Simulation summary

r²SCAN run on amorphous Ga2O3, Ga atom (bonded to 5 O; 3.90 Å from the defect) at interstitial H (charge -1; as a hydroxyl; nearest metals Ga at 2.3 Å, Ga at 2.5 Å, Ga at 2.6 Å, Ga at 2.9 Å and Ga at 3.2 Å) (remark: not checked against measurements; a learned potential made the glass; metals trap two of the electrons, and in HSE06 such forms are almost never as stable as charge +1; includes a lasting rearrangement of the glass; without the cell's charged background, about 0.2 eV higher per unit of positive charge; with the core hole its sign may differ) finished: initial-state Ga 1s binding energy relative to the average for gallium in the defect-free film = -0.45 eV, Ga 1s binding energy shift in the initial-state approximation, relative to the same atom without the defect = -0.28 eV
r²SCAN run on low-density a-InGaZnO4 model with ρ = 5.53 g·cm⁻³, Ga atom (bonded to 4 O; 3.95 Å from the defect) at an O vacancy (charge +2; the missing O was bonded to 2 In and 1 Ga; nearest metals In at 2.2 Å, Ga at 2.3 Å, In at 2.4 Å, In at 3.3 Å and Ga at 3.6 Å) (remark: not checked against measurements; a learned potential made the glass; without the cell's charged background, about 0.2 eV higher per unit of positive charge; with the core hole its sign may differ) finished: initial-state Ga 1s binding energy relative to the average for gallium in the defect-free film = -0.31 eV, Ga 1s binding energy shift in the initial-state approximation, relative to the same atom without the defect = -0.01 eV
r²SCAN run on amorphous oxide of Ga and Zn in the atomic ratio 2:1, Ga atom (bonded to 5 O; to 4 O without the defect; 2.48 Å from the defect) at interstitial H (charge +1; as a hydroxyl; nearest metals Ga at 2.4 Å, Ga at 2.5 Å, Zn at 2.8 Å, Zn at 2.9 Å and Zn at 3.3 Å) (remark: not checked against measurements; a learned potential made the glass; includes a lasting rearrangement of the glass; without the cell's charged background, about 0.2 eV higher per unit of positive charge; with the core hole its sign may differ) finished: initial-state Ga 1s binding energy relative to the average for gallium in the defect-free film = 0.21 eV, Ga 1s binding energy shift in the initial-state approximation, relative to the same atom without the defect = -0.11 eV
r²SCAN run on a-InGaZnO (In:Ga:Zn = 1:3:2), Ga atom (bonded to 4 O; 3.66 Å from the defect) at an O vacancy holding one H (charge -1; as H on metal; the missing O was bonded to 1 In, 1 Ga and 2 Zn; nearest metals Ga at 1.5 Å, Zn at 1.9 Å, Zn at 2.6 Å, In at 2.7 Å and Ga at 3.6 Å) (remark: not checked against measurements; a learned potential made the glass; it may ionize in a larger cell; metals trap two of the electrons, and in HSE06 such forms are almost never as stable as charge +1; without the cell's charged background, about 0.2 eV higher per unit of positive charge; with the core hole its sign may differ) finished: initial-state Ga 1s binding energy relative to the average for gallium in the defect-free film = -0.17 eV, Ga 1s binding energy shift in the initial-state approximation, relative to the same atom without the defect = -0.12 eV
r²SCAN run on amorphous In-Ga-Zn oxide (In:Ga:Zn = 2:2:1), Ga atom (bonded to 5 O; 2.95 Å from the defect) at interstitial H (charge +1; as a hydroxyl; nearest metals Ga at 2.4 Å, In at 2.5 Å, Ga at 2.5 Å, Zn at 2.6 Å and Ga at 2.9 Å) (remark: not checked against measurements; a learned potential made the glass; without the cell's charged background, about 0.2 eV higher per unit of positive charge; with the core hole its sign may differ) finished: initial-state Ga 1s binding energy relative to the average for gallium in the defect-free film = 0.01 eV, Ga 1s binding energy shift in the initial-state approximation, relative to the same atom without the defect = 0.16 eV
r²SCAN run on a-InGaZnO (In:Ga:Zn = 2:1:1), Ga atom (bonded to 4 O; 2.53 Å from the defect) at interstitial H (charge -1; as a hydroxyl; nearest metals Ga at 2.5 Å, Ga at 2.6 Å, In at 2.8 Å, Ga at 3.1 Å and Ga at 3.1 Å) (remark: not checked against measurements; a learned potential made the glass; it may ionize in a larger cell; metals trap two of the electrons, and in HSE06 such forms are almost never as stable as charge +1; includes a lasting rearrangement of the glass; without the cell's charged background, about 0.2 eV higher per unit of positive charge; with the core hole its sign may differ) finished: initial-state Ga 1s binding energy relative to the average for gallium in the defect-free film = 0.12 eV, Ga 1s binding energy shift in the initial-state approximation, relative to the same atom without the defect = 0.07 eV
r²SCAN run on amorphous oxide of Ga and Zn in the atomic ratio 1:1, Ga atom (bonded to 4 O; 3.89 Å from the defect) at an O vacancy (charge +2; the missing O was bonded to 2 Ga and 1 Zn; nearest metals Ga at 1.9 Å, Ga at 2.0 Å, Zn at 2.2 Å, Zn at 3.1 Å and Ga at 3.2 Å) (remark: not checked against measurements; a learned potential made the glass; without the cell's charged background, about 0.2 eV higher per unit of positive charge; with the core hole its sign may differ) finished: initial-state Ga 1s binding energy relative to the average for gallium in the defect-free film = 0.47 eV, Ga 1s binding energy shift in the initial-state approximation, relative to the same atom without the defect = 0.40 eV
r²SCAN run on a-InGaZnO (In:Ga:Zn = 4:2:3), Ga atom (bonded to 4 O; 2.43 Å from the defect) at interstitial H (charge -1; as a hydroxyl; nearest metals Ga at 2.4 Å, Zn at 2.5 Å, Ga at 2.8 Å, Ga at 2.9 Å and In at 3.0 Å) (remark: not checked against measurements; a learned potential made the glass; it may ionize in a larger cell; metals trap two of the electrons, and in HSE06 such forms are almost never as stable as charge +1; includes a lasting rearrangement of the glass; without the cell's charged background, about 0.2 eV higher per unit of positive charge; with the core hole its sign may differ) finished: initial-state Ga 1s binding energy relative to the average for gallium in the defect-free film = 0.16 eV, Ga 1s binding energy shift in the initial-state approximation, relative to the same atom without the defect = 0.10 eV
r²SCAN run on amorphous Ga-Zn oxide (Ga:Zn = 5:1), Ga atom (bonded to 5 O; 2.54 Å from the defect) at interstitial H (charge +1; as a hydroxyl; nearest metals Ga at 2.5 Å, Ga at 2.5 Å, Zn at 2.6 Å, Zn at 2.9 Å and Ga at 3.1 Å) (remark: not checked against measurements; a learned potential made the glass; without the cell's charged background, about 0.2 eV higher per unit of positive charge; with the core hole its sign may differ) finished: initial-state Ga 1s binding energy relative to the average for gallium in the defect-free film = 0.00 eV, Ga 1s binding energy shift in the initial-state approximation, relative to the same atom without the defect = 0.44 eV
r²SCAN run on a-InGaZnO (In:Ga:Zn = 2:3:1), Ga atom (bonded to 4 O; 3.86 Å from the defect) at an O vacancy holding one H (charge -1; as H on metal; the missing O was bonded to 1 In and 2 Ga; nearest metals Ga at 1.8 Å, Ga at 1.8 Å, In at 2.1 Å, Ga at 3.6 Å and Ga at 3.6 Å) (remark: not checked against measurements; a learned potential made the glass; it may ionize in a larger cell; metals trap two of the electrons, and in HSE06 such forms are almost never as stable as charge +1; without the cell's charged background, about 0.2 eV higher per unit of positive charge; with the core hole its sign may differ) finished: initial-state Ga 1s binding energy relative to the average for gallium in the defect-free film = 0.51 eV, Ga 1s binding energy shift in the initial-state approximation, relative to the same atom without the defect = 0.02 eV
r²SCAN run on amorphous In-Ga-Zn oxide (In:Ga:Zn = 3:1:2), Ga atom (bonded to 4 O; to 5 O without the defect; 2.25 Å from the defect) at an O vacancy holding two H (charge +2; as one H on metal and a hydroxyl; the missing O was bonded to 2 In, 1 Ga and 1 Zn; nearest metals In at 2.0 Å, In at 2.2 Å, Ga at 2.2 Å, Zn at 2.9 Å and Ga at 3.4 Å) (remark: not checked against measurements; a learned potential made the glass; without the cell's charged background, about 0.2 eV higher per unit of positive charge; with the core hole its sign may differ) finished: initial-state Ga 1s binding energy relative to the average for gallium in the defect-free film = 0.36 eV, Ga 1s binding energy shift in the initial-state approximation, relative to the same atom without the defect = 0.24 eV
r²SCAN run on amorphous In-Ga oxide (In:Ga = 1:2), Ga atom (bonded to 4 O; 3.15 Å from the defect) at an O vacancy (charge 0; the missing O was bonded to 1 In and 3 Ga; nearest metals In at 1.8 Å, Ga at 1.9 Å, Ga at 2.3 Å, Ga at 2.3 Å and Ga at 3.2 Å) (remark: not checked against measurements; a learned potential made the glass; with the core hole its sign may differ) finished: initial-state Ga 1s binding energy relative to the average for gallium in the defect-free film = 0.20 eV, Ga 1s binding energy shift in the initial-state approximation, relative to the same atom without the defect = -0.24 eV